Calculated properties

Task: estimate the r²SCAN result for La2YNi4Ga2 [C2/m].
Answer: ε$_{2}$ at 0.5 eV excluding the intraband (Drude) term 85, ε$_{2}$ at 0.75 eV excluding the intraband (Drude) term 59, ε$_{2}$ at 1 eV excluding the intraband (Drude) term 37, ε$_{2}$ at 1.25 eV excluding the intraband (Drude) term 25, ε$_{2}$ at 1.5 eV excluding the intraband (Drude) term 22 and ε$_{2}$ at 2 eV excluding the intraband (Drude) term 20

Task: estimate the r²SCAN result for Al$_{11}$Sr$_{3}$ [Immm, #71].
Answer: ε$_{2}$ at 0.5 eV excluding the intraband (Drude) term 80, ε$_{2}$ at 0.75 eV excluding the intraband (Drude) term 57, ε$_{2}$ at 1 eV excluding the intraband (Drude) term 36, ε$_{2}$ at 1.25 eV excluding the intraband (Drude) term 32, ε$_{2}$ at 1.5 eV excluding the intraband (Drude) term 28 and ε$_{2}$ at 2 eV excluding the intraband (Drude) term 28